At the r²SCAN with HSE06 band edges level, ScCo2/germanium(111) (remark: this method failed its lab check) shows an electron barrier of 0.39 eV and a hole barrier of 0.26 eV.

According to r²SCAN+rVV10, the thorium dioxide (110) (fluorite type)–gallium(010) interface (remark: this method failed a lab check: a work of adhesion's change between two substrates) has a work of separation of 1.14 J/m² and a work of adhesion (at most twice the metal's surface energy) of 1.14 J/m².

At the r²SCAN+rVV10 level, a molybdenum disulfide/WSeTe heterobilayer shows a binding energy of 18.00 meV/Å², a spacing of 3.641 Å and an interface dipole of 0.141 eV.

At the r²SCAN+rVV10 level, yttrium orthoaluminate (100) (Pnma) on dicalcium silicide (011) (Pnma) shows a work of separation of 1.42 J/m², a shortest distance across of 2.18 Å and an interface dipole of 0.13 eV.

At the r²SCAN with HSE06's opening level, the amorphous SiO2/largely crystalline HfO2 stack with an Pa–Eu oxide layer, 75% Pa and 25% Eu (remark: a learned potential made the glass; 4f levels left out) shows a computed slab gap of 4.254 eV.

At the r²SCAN with HSE06 band edges level, CrTi on amorphous SiO2 (remark: a learned potential made the glass; doubtful) shows a hole barrier of 5.527 eV.

According to HSE06 + SOC, In0.125Ga0.875As0.0625P0.9375/AlP on Al0.75Ga0.25P(001) has an electron barrier from the first layer into the second of -0.573 eV, a hole barrier from the first layer into the second of 0.722 eV, a computed first layer's gap of 2.089 eV and a computed second layer's gap of 2.239 eV.

At the r²SCAN with HSE06 band edges level, CoPt/α-Ga2O3(0001) (remark: this method failed its lab check) shows an electron barrier of 1.86 eV and a hole barrier of 2.77 eV.

At the r²SCAN+rVV10 level, Gd2BiO2(001) (I4/mmm) on strontium orthotitanate (001) (I4/mmm) (remark: this method failed a lab check: work of separation) shows a work of separation of 1.38 J/m².

At the r²SCAN+rVV10 level, the Ti-ended titanium diboride (0001) (aluminium diboride type)–yttrium(0001) interface shows a work of separation of 3.25 J/m², a work of adhesion (at most twice the metal's surface energy) of 2.42 J/m², a contact angle of 0 degrees and a spacing of 2.79 Å.

According to r²SCAN+rVV10 with HSE06 band edges, the zinc germanium nitride (010) (Pna2_1)/barium carbonate (101) (Pnma) heterojunction has a valence offset (film less substrate) of 1.63 eV and a conduction offset (film less substrate) of -1.37 eV.

At the r²SCAN with HSE06 band edges level, Y5Si3/aluminum phosphide (001) (remark: this method failed its lab check) shows an electron barrier of 0.36 eV and a hole barrier of 1.90 eV.

At the r²SCAN+rVV10 level, the Ru-ended ruthenium monosilicide (111) (caesium chloride type)–molybdenum(110) interface shows a work of separation of 4.39 J/m², a work of adhesion (at most twice the metal's surface energy) of 4.39 J/m², a contact angle of 72 degrees and a spacing of 2.04 Å.

According to r²SCAN with HSE06 band edges, Co on AlP(001) (remark: this method failed a lab check: a barrier's change between two contacts on one III–V crystal; this method failed a lab check: a barrier's change between two nitrides or other such compounds on Si or Ge) has an electron barrier of 0.71 eV and a hole barrier of 1.55 eV.

According to r²SCAN with hybrid band edges, a-ZrO2/gallium nitride (remark: a learned potential made the glass) has a hole barrier of 1.148 eV. In experiments on the interface of GaN with ZrO2, the valence band offset is 1 eV (GaN's edge is the higher, film, ZrO2 by atomic layer deposition, XPS).

According to r2SCAN, ScNi on β-Ga2O3(001) has an interface energy of -3.58 J/m².

According to a dielectric-dependent hybrid + SOC, the junction between PbZr0.5Ti0.5O3 and Ba0.5Pb0.5Hf0.25Sn0.75O3 on PbZr0.5Ti0.5O3(001) (remark: this method failed a lab check: barrier for electrons) has an electron barrier from the first layer into the second of 0.471 eV.

According to r²SCAN+rVV10, hafnium nitride (100) (Fm-3m) on Ca2ZnN2(001) (I4/mmm) has a shortest distance across of 1.94 Å and an interface dipole of 0.73 eV.

According to HSE06, Si_Ga at the NiAl(001)/GaAs(001) interface (2D concentration of 1.56×10¹⁴ atoms per cm²) (remark: a lone dopant may differ; an idealized interface; the same calculation in r2SCAN failed its lab check on Si and Ge) has an energy relative to the main interface site (in place of Ga, in the interior of GaAs) of 0.86 eV, an energy relative to the main interface site (in place of Ga, in the fourth atomic layer of GaAs) of 0.30 eV and an energy relative to the main interface site (in place of Ga, in the second atomic layer of GaAs) of 0.00 eV.

At the r²SCAN with HSE06 band edges level, Ag3Ni on amorphous Al2O3 (remark: a learned potential made the glass; doubtful) shows a hole barrier of 4.20 eV.

At the r²SCAN+rVV10 level, erbium(10-10) (P6_3/mmc) on cobalt monogermanide (001) (C2/m) shows a work of separation of 4.06 J/m², a shortest distance across of 2.51 Å and a contact potential of -0.48 eV.

At the r²SCAN+rVV10 level, lanthanum tristannide (110) (Pm-3m) on cadmium germanium arsenide (110) (I-42d) shows a shortest distance across of 2.79 Å and an interface dipole of -1.45 eV.

According to r2SCAN, crystalline W3ZrN4 on a-ZrO2, interfacial oxygen 7 nm⁻² (remark: a learned potential made the glass; this method failed its lab check) has an effective work function of 4.773 eV.

At the r²SCAN+rVV10 level, Sn(100) on HfGeO4(001) (scheelite structure) shows a spacing of 2.88 Å.